## Aurivillius-phase SrBi2Ta2O9 [Cmc21], interstitial Cr
r²SCAN with HSE06 band edges results
remark: a lower state may be missing; such peaks were too low in GaN
free-to-bound emission peak (radiative electron capture, initial q = +5): 0.88 eV

## GaAl3P4 [P-43m], interstitial Mg, an ordered alloy
r²SCAN with HSE06 band edges results
remark: a lower state may be missing; such peaks were too low in GaN
peak emission energy Eem for hole capture at charge 0 (if radiative): 0.86 eV

## CdI2-type HfS2, Pd_Hf
r²SCAN+rVV10 with HSE06 band edges results
remark: a lower state may be missing; such peaks were too low in GaN
peak emission energy Eem for hole capture at charge -1 (if radiative): 0.66 eV

## Si2CN4 [Aea2], vanadium incorporated on the silicon sublattice
r²SCAN with HSE06 band edges results
remark: such peaks were too low in GaN; this method missed its lab check on levels
peak emission energy Eem for hole capture at charge -1 (if radiative): 2.30 eV

## rutile GeO2, Si_O
r²SCAN with HSE06 band edges results
remark: an unsure finite-size correction; such peaks were too low in GaN
free-to-bound emission peak (radiative electron capture, initial q = +6): 1.22 eV

## ordered Mg0.75Cd0.25Te [P-43m], Zn_i, ordered phase of the alloy
r²SCAN+rVV10 with HSE06 band edges results
remark: a lower state may be missing; such peaks were too low in GaN
peak emission energy Eem for hole capture at charge 0 (if radiative): 1.07 eV

## Al4Sb3As [P-43m], Re on Al's site, an ordered alloy
r²SCAN+rVV10 with HSE06 band edges results
remark: such peaks were too low in GaN
free-to-bound emission peak (radiative electron capture, initial q = +1): 0.86 eV

## monoclinic As2Se3, Ba_As, occupying 4e with 3 Se neighbours at an average 2.42 Å
r²SCAN+rVV10 with HSE06 band edges results
remark: such peaks were too low in GaN; this method missed its lab check on levels
free-to-bound emission peak (radiative electron capture, initial q = 0): 0.69 eV

## Ga3AlP4 [P-43m], Mn on Ga's site, an ordered alloy
r²SCAN with HSE06 band edges results
remark: such peaks were too low in GaN; this method missed its lab check on levels
free-to-bound emission peak (radiative electron capture, initial q = 0): 1.38 eV

## wurtzite CdS [P63mc], Pb on Cd's site
r²SCAN+rVV10 with HSE06 band edges results
remark: such peaks were too low in GaN
free-to-bound emission peak (radiative electron capture, initial q = +1): 1.02 eV

## ceria (CeO2) [Fm-3m], Ni_i
r²SCAN with HSE06 band edges results
remark: a lower state may be missing; such peaks were too low in GaN
peak emission energy Eem for hole capture at charge +1 (if radiative): 1.08 eV

## bixbyite Sc2O3, Au_Sc, Wyckoff position 24d, coordinated by 6 O at an average distance of 2.12 Å
r²SCAN with HSE06 band edges results
remark: such peaks were too low in GaN
peak emission energy Eem for hole capture at charge -2 (if radiative): 1.79 eV

## rhombohedral LaAlO3, Mn_Al
r²SCAN with HSE06 band edges results
remark: such peaks were too low in GaN; this method missed its lab check on levels
peak emission energy Eem for hole capture at charge 0 (if radiative): 1.94 eV

## 2H-MoSe2, Au_i
r²SCAN+rVV10 with HSE06 band edges results
remark: a lower state may be missing; such peaks were too low in GaN
peak emission energy Eem for hole capture at charge 0 (if radiative): 0.83 eV

## B-Nb2O5 [C2/c], Ir on Nb's site
r²SCAN with HSE06 band edges results
remark: such peaks were too low in GaN
free-to-bound emission peak (radiative electron capture, initial q = +1): 1.53 eV

## HfSiO4 [I41/amd], Ag_Si
r²SCAN with HSE06 band edges results
remark: such peaks were too low in GaN
free-to-bound emission peak (radiative electron capture, initial q = -1): 3.27 eV

## ordered Mg0.5Zn0.5O [Pmc21], Ni_Mg, ordered phase of the alloy
r²SCAN with HSE06 band edges results
remark: such peaks were too low in GaN; this method missed its lab check on levels
free-to-bound emission peak (radiative electron capture, initial q = +1): 1.12 eV

## ordered Sc0.125Al0.875N [Cm], Pt_i, ordered phase of the alloy
r²SCAN with HSE06 band edges results
remark: a lower state may be missing; not converged with the cell's size; such peaks were too low in GaN
free-to-bound emission peak (radiative electron capture, initial q = +1): 2.98 eV

## ordered AlSb0.125As0.875 [F-43m], Mo_i, ordered phase of the alloy
r²SCAN with HSE06 band edges results
remark: a lower state may be missing; such peaks were too low in GaN
peak emission energy Eem for hole capture at charge 0 (if radiative): 0.81 eV